Calculated properties

## Si-N bond breaking by H2O (NH3-assisted, aqueous, Si3N4 cluster model Si(NHSiH3)2F-NHSiH3), 1 M etchant, 3 more waters treated explicitly, associative channel
LC-ωPBE-D3(BJ)/SMD//B3LYP-D4 results
remark: this method missed its lab check; a lower path may exist; ωB97M-V's Si-N barriers are far below those from measured etch rates
ΔG‡ at 25 °C (maximum rise in G from the reactants or any prior minimum): 52.5 kJ/mol
log10 of the Eyring rate constant per bond (s⁻¹) at 25 °C and 1 M etchant: 3.6

## H3PO4-assisted hydrolysis of the Si–O bond in the SiO2 cluster model Si(OSiH3)2(OH)-OSiH3 in aqueous solution, 3 extra explicit H2O, [etchant] = 1 M, associative alternative to the lowest pathway found
ωB97M-V/SMD//B3LYP-D4 results
remark: this method missed its lab check
ΔG‡ at 25 °C (maximum rise in G from the reactants or any prior minimum): 92.0 kJ/mol

## Si-N bond breaking by H2O (HF-assisted, aqueous, Si3N4 cluster model SiF3-NHSiH3), 1 M etchant, 3 more waters treated explicitly, associative channel
ωB97M-V/SMD//B3LYP-D4 results
remark: this method missed its lab check; another path, with a much lower barrier, may be taken instead; rough, as its top isn't a saddle; ωB97M-V's Si-N barriers are far below those from measured etch rates
ΔG‡ at 25 °C (maximum rise in G from the reactants or any prior minimum): 30.3 kJ/mol
log10 of the Eyring rate constant per bond (s⁻¹) at 25 °C and 1 M etchant: 7.5

## hydrolysis of the Ge–H bond in the germanium cluster model Ge(GeH3)(OH)2–H in aqueous solution, alternative direct route with no adduct rather than the lowest route found, in neat water with 3 additional explicit waters
r2SCAN-D4/SMD//B3LYP-D4 results
remark: this method missed its lab check; ωB97M-V's barriers for Ge and SiGe are far above those from measured etch rates
ΔG‡ at 25 °C (maximum rise in G from the reactants or any prior minimum): 122.6 kJ/mol

## aqueous cleavage of the Si-N bond of Si(NH2)2-NH in the ring Si(NH2)2NH(SiH2NH)2 (a cluster model of silicon nitride) by HF with H3O⁺, microsolvated by 3 additional H2O, c(preassociated etchant) = 1 mol/L, competing associative path, not the lowest path found
ωB97M-V/C-PCM//B3LYP-D4 results
remark: this method missed its lab check; ωB97M-V's Si-N barriers are far below those from measured etch rates
ΔG‡ at 25 °C (maximum rise in G from the reactants or any prior minimum): 43.7 kJ/mol

## hydrolytic Si–Br bond cleavage by aqueous acid (H3O⁺) in the Si(SiH3)3–Br cluster model of halogen-etched Si, 1 M etchant, 3 more waters treated explicitly, associative channel
PBE0-D3(BJ)/SMD//B3LYP-D4 results
remark: this method missed its lab check; rough, as its top isn't a saddle; probably too high, as the hydronium must stay beside the bond
ΔG‡ at 25 °C (maximum rise in G from the reactants or any prior minimum): 90.0 kJ/mol
log10 of the Eyring rate constant per bond (s⁻¹) at 25 °C and 1 M etchant: -3.0

## Si–Si bond rupture in aqueous medium with OH⁻ as the etching species (silicon represented by the cluster SiH2(OH)–SiH2OH), 3 extra explicit H2O, [etchant] = 1 M, associative alternative to the lowest pathway found
PBE0-D3(BJ)/SMD//B3LYP-D4 results
remark: this method missed its lab check
ΔG‡ at 25 °C (maximum rise in G from the reactants or any prior minimum): 64.5 kJ/mol

## the aqueous cleavage of the Ge-O bond of Ge(OH)3-OSi(OH)3 (a cluster model of SiGe's oxide) by HCl, 3 further explicit waters, etchant at 1 mol/L, its parts already together, associative path
PBE0-D3(BJ)/SMD//B3LYP-D4 results
remark: this method missed its lab check
ΔG‡ at 25 °C (maximum rise in G from the reactants or any prior minimum): 30.0 kJ/mol
log10 of the pseudo-first-order Eyring rate constant per bond in s⁻¹ at 25 °C and 1 mol/L preassociated etchant: 7.5

## reaction of the OH⁻ anion with GeH2(OH)–SnH3 (model compound for GeSn) that cleaves the Ge–Sn linkage in water, direct mechanism with no adduct intermediate, 3 additional explicit waters, etchant concentration 1 mol/L
ωB97M-V/C-PCM//B3LYP-D4 results
remark: this method missed its lab check
ΔG‡ at 25 °C (maximum rise in G from the reactants or any prior minimum): 72.7 kJ/mol
log10 of the Eyring rate constant per bond (s⁻¹) at 25 °C and 1 M etchant: 0.1

## the aqueous cleavage of the Al-N bond of Al(OH)2(H2O)-NHAl(OH)2(H2O) (a cluster model of AlN) by HF, 3 further explicit waters, etchant at 1 mol/L, a path on which the metal first binds the new group
ωB97M-V/C-PCM//B3LYP-D4 results
remark: this method missed its lab check; the metal has fewer neighbors than in many solids, so may react far more easily than its film; the metal may hold too few waters; ωB97M-V's barriers on metals are below measured ones; forms with a further bridge, which can be much lower, were left out
ΔG‡ at 25 °C (maximum rise in G from the reactants or any prior minimum): 39.9 kJ/mol
log10 of the Eyring rate constant per bond (s⁻¹) at 25 °C and 1 M etchant: 5.8

## the aqueous cleavage of the Si-O bond of Si(OH)F2-OSiH3 (a cluster model of SiO2) by HF, 3 further explicit waters, etchant at 1 mol/L, associative path
DLPNO-CCSD(T)/CBS//B3LYP-D4 plus ωB97M-V/SMD solvation results
remark: this method missed its lab check
ΔG‡ at 25 °C (maximum rise in G from the reactants or any prior minimum): 46.0 kJ/mol
log10 of the Eyring rate constant per bond (s⁻¹) at 25 °C and 1 M etchant: 4.7

## the aqueous oxidation of the Si-Si bond of SiH2(OH)-SiH2CH3 (a cluster model of carbon-doped silicon) by peracetic acid, 3 further explicit waters, etchant at 1 mol/L, multistep oxidation
ωB97M-V/C-PCM//B3LYP-D4 results
remark: this method missed its lab check
ΔG‡ at 25 °C (maximum rise in G from the reactants or any prior minimum): 86.1 kJ/mol
log10 of the Eyring rate constant per bond (s⁻¹) at 25 °C and 1 M etchant: -2.3

## Zr–O bond cleavage in Zr(OH)2F-OZr(OH)3 (a cluster model of ZrO2) by F⁻ in aqueous solution, explicit solvation by 3 extra H2O, etchant conc. 1 M, alternate mechanism to the lowest found, via initial addition of the new ligand to the metal
PBE0-D3(BJ)/SMD//B3LYP-D4 results
remark: this method missed its lab check; the metal has fewer neighbors than in many solids, so may react far more easily than its film; the metal may hold too few waters; ωB97M-V's barriers on metals are below measured ones; forms with a further bridge, which can be much lower, were left out
ΔG‡ at 25 °C (maximum rise in G from the reactants or any prior minimum): 50.8 kJ/mol

## wet chemical oxidation of the Ge-Si bond in SiGe (cluster model Ge(SiH3)2(OH)-SiH3) by HO2⁻ in water, 1 M etchant, 3 extra explicit solvent waters, competing path to the lowest found, oxidation in multiple steps
PBE0-D3(BJ)/SMD//B3LYP-D4 results
remark: this method missed its lab check; ωB97M-V's barriers for Ge and SiGe are far above those from measured etch rates
ΔG‡ at 25 °C (maximum rise in G from the reactants or any prior minimum): 27.9 kJ/mol

## reaction of the NH2O⁻ anion with Ge(SiH3)(OH)2–SiH3 (model compound for SiGe) that cleaves the Ge–Si linkage in water, 1 M etchant, 3 more waters treated explicitly, associative channel
r2SCAN-D4/SMD//B3LYP-D4 results
remark: this method missed its lab check; ωB97M-V's barriers for Ge and SiGe are far above those from measured etch rates
ΔG‡ at 25 °C (maximum rise in G from the reactants or any prior minimum): 89.1 kJ/mol
log10 of the Eyring rate constant per bond (s⁻¹) at 25 °C and 1 M etchant: -2.8

## Si-N bond scission by aqueous HF in SiF3-NHSiH3 (a model cluster for Si3N4), 1 M etchant, 3 more waters treated explicitly, associative channel
ωB97M-V/SMD//B3LYP-D4 results
remark: this method missed its lab check; ωB97M-V's Si-N barriers are far below those from measured etch rates
ΔG‡ at 25 °C (maximum rise in G from the reactants or any prior minimum): 45.7 kJ/mol
log10 of the Eyring rate constant per bond (s⁻¹) at 25 °C and 1 M etchant: 4.8

## aqueous cleavage of the Si-Si bond of SiH2(OH)-SiH2BH3⁻ (a cluster model of boron-doped silicon) by OH⁻, 3 extra explicit H2O, [etchant] = 1 M, associative alternative to the lowest pathway found
ωB97M-V/SMD//B3LYP-D4 results
remark: this method missed its lab check; continuum solvation is poor at so high a charge
ΔG‡ at 25 °C (maximum rise in G from the reactants or any prior minimum): 92.8 kJ/mol

## aqueous wet-etch step in which water, with help from H3PO4, breaks the Si-O bond of the low-k OSG model Si(CH3)2(OH)-OSi(OH)3, 1 M etchant, 3 more waters treated explicitly, associative channel
LC-ωPBE-D3(BJ)/SMD//B3LYP-D4 results
remark: this method missed its lab check
ΔG‡ at 25 °C (maximum rise in G from the reactants or any prior minimum): 104.6 kJ/mol
log10 of the Eyring rate constant per bond (s⁻¹) at 25 °C and 1 M etchant: -5.5

## aqueous wet-etch step in which water, with help from NH3, breaks the Si-C bond of the low-k OSG model SiF3-CH3, 3 extra explicit H2O, [etchant] = 1 M, associative alternative to the lowest pathway found
ωB97M-V/SMD//B3LYP-D4 results
remark: this method missed its lab check
ΔG‡ at 25 °C (maximum rise in G from the reactants or any prior minimum): 144.4 kJ/mol

## wet-etch step in which HCl in water breaks the Si-O bond of the SiO2 cluster model Si(OSiH3)3-OH, microsolvated by 3 additional H2O, c(preassociated etchant) = 1 mol/L, competing associative path, not the lowest path found
ωB97M-V/SMD//B3LYP-D4 results
remark: this method missed its lab check
ΔG‡ at 25 °C (maximum rise in G from the reactants or any prior minimum): 79.6 kJ/mol

## the aqueous cleavage of the Si-C bond of Si(OH)3-CH2SiH3 (a cluster model of SiC or SiCO) by acid hydrolysis with H3O⁺, 4 further explicit waters, etchant at 1 mol/L, direct path with no adduct
LC-ωPBE-D3(BJ)/SMD//B3LYP-D4 results
remark: this method missed its lab check; probably too high, as the hydronium must stay beside the bond
ΔG‡ at 25 °C (maximum rise in G from the reactants or any prior minimum): 162.3 kJ/mol
log10 of the Eyring rate constant per bond (s⁻¹) at 25 °C and 1 M etchant: -15.6

## Ge–Si bond cleavage in Ge(SiH3)(OH)2-SiH3 (a cluster model of SiGe) by F⁻ in aqueous solution, 1 M etchant, 3 more waters treated explicitly, associative channel
ωB97M-V/SMD//B3LYP-D4 results
remark: this method missed its lab check; ωB97M-V's barriers for Ge and SiGe are far above those from measured etch rates
ΔG‡ at 25 °C (maximum rise in G from the reactants or any prior minimum): 124.6 kJ/mol
log10 of the Eyring rate constant per bond (s⁻¹) at 25 °C and 1 M etchant: -9.0
log10 k_Eyring (second order, per bond, k in L mol⁻¹ s⁻¹, dilute limit, 25 °C): -9.0

## wet-etch step in which HF in water breaks the Si-Sn bond of the SiGeSn cluster model Si(OH)3-SnH3, 1 M etchant, 3 more waters treated explicitly, associative channel
ωB97M-V/SMD//B3LYP-D4 results
remark: this method missed its lab check
ΔG‡ at 25 °C (maximum rise in G from the reactants or any prior minimum): 52.9 kJ/mol
log10 of the Eyring rate constant per bond (s⁻¹) at 25 °C and 1 M etchant: 3.5
log10 k_Eyring (second order, per bond, k in L mol⁻¹ s⁻¹, dilute limit, 25 °C): 3.5

## the aqueous oxidation of the Si-Ge bond of Si(GeH3)(OH)2-GeH3 (a cluster model of SiGe) by peracetic acid with HF, 3 further explicit waters, etchant at 1 mol/L, its parts already together, multistep oxidation
ωB97M-V/C-PCM//B3LYP-D4 results
remark: this method missed its lab check; ωB97M-V's barriers for Ge and SiGe are far above those from measured etch rates
ΔG‡ at 25 °C (maximum rise in G from the reactants or any prior minimum): 83.4 kJ/mol
log10 of the pseudo-first-order Eyring rate constant per bond in s⁻¹ at 25 °C and 1 mol/L preassociated etchant: -1.8

## acidic Si–O hydrolysis (cluster: Si(OSiH3)2(OCH3)-OSiH3, model for: SiO2, etchant: aq. H3O⁺), 1 M etchant, 3 more waters treated explicitly, associative channel
r2SCAN-D4/SMD//B3LYP-D4 results
remark: this method missed its lab check; probably too high, as the hydronium must stay beside the bond
ΔG‡ at 25 °C (maximum rise in G from the reactants or any prior minimum): 85.9 kJ/mol
log10 of the Eyring rate constant per bond (s⁻¹) at 25 °C and 1 M etchant: -2.3

## aqueous cleavage of the Si-N bond of Si(OSi(OH)3)(OH)2-NHSiH3 (a cluster model of nitride with silica on it) by HF2⁻, 1 M etchant, 3 more waters treated explicitly, associative channel
PBE0-D3(BJ)/SMD//B3LYP-D4 results
remark: this method missed its lab check; ωB97M-V's Si-N barriers are far below those from measured etch rates
ΔG‡ at 25 °C (maximum rise in G from the reactants or any prior minimum): 41.4 kJ/mol
log10 of the Eyring rate constant per bond (s⁻¹) at 25 °C and 1 M etchant: 5.5

## aqueous cleavage of the Si-Si bond of SiH2(OH)-SiH2PH2 (a cluster model of phosphorus-doped silicon) by water, +3 explicit H2O, pure H2O, associative, not the lowest path found
r2SCAN-D4/SMD//B3LYP-D4 results
remark: this method missed its lab check
ΔG‡ at 25 °C (maximum rise in G from the reactants or any prior minimum): 97.4 kJ/mol

## reaction of the HF2⁻ anion with Si(OH)3–NHSi(CH3)3 (model compound for SiCN) that cleaves the Si–N linkage in water, 1 M etchant, 3 more waters treated explicitly, associative channel
ωB97M-V/SMD//B3LYP-D4 results
remark: this method missed its lab check; ωB97M-V's Si-N barriers are far below those from measured etch rates
ΔG‡ at 25 °C (maximum rise in G from the reactants or any prior minimum): 44.6 kJ/mol
log10 of the Eyring rate constant per bond (s⁻¹) at 25 °C and 1 M etchant: 5.0
log10 k_Eyring (second order, per bond, k in L mol⁻¹ s⁻¹, dilute limit, 25 °C): 5.0

## HF attack on cluster-modeled low-k organosilicate (SiF3-CH3) in water with Si-C bond rupture, 1 M etchant, 3 more waters treated explicitly, associative channel
ωB97M-V/C-PCM//B3LYP-D4 results
remark: this method missed its lab check
ΔG‡ at 25 °C (maximum rise in G from the reactants or any prior minimum): 149.0 kJ/mol
log10 of the Eyring rate constant per bond (s⁻¹) at 25 °C and 1 M etchant: -13.3

## aqueous cleavage of the Si-N bond of Si(SiH3)(NH2)2-NHSiH3 (a cluster model of silicon-rich nitride) by water, associative route in pure H₂O, 3 explicit waters in addition to the reactants
LC-ωPBE-D3(BJ)/SMD//B3LYP-D4 results
remark: this method missed its lab check; ωB97M-V's Si-N barriers are far below those from measured etch rates
ΔG‡ at 25 °C (maximum rise in G from the reactants or any prior minimum): 69.5 kJ/mol
log10 of the Eyring rate constant per bond (s⁻¹) in pure water at 25 °C: 0.6

## aqueous cleavage of the Si-O bond of SiF3-OB(OH)3⁻ (a cluster model of borosilicate glass) by F⁻, 3 extra explicit H2O, [etchant] = 1 M, associative alternative to the lowest pathway found
r2SCAN-D4/SMD//B3LYP-D4 results
remark: this method missed its lab check; continuum solvation is poor at so high a charge
ΔG‡ at 25 °C (maximum rise in G from the reactants or any prior minimum): 35.4 kJ/mol

## the aqueous cleavage of the Si-N bond of Si(OH)3-N(SiH3)2 (a cluster model of silicon nitride) by HF with H3O⁺, 3 further explicit waters, etchant at 1 mol/L, its parts already together, associative path
ωB97M-V/C-PCM//B3LYP-D4 results
remark: this method missed its lab check; ωB97M-V's Si-N barriers are far below those from measured etch rates
ΔG‡ at 25 °C (maximum rise in G from the reactants or any prior minimum): 46.1 kJ/mol
log10 of the pseudo-first-order Eyring rate constant per bond in s⁻¹ at 25 °C and 1 mol/L preassociated etchant: 4.7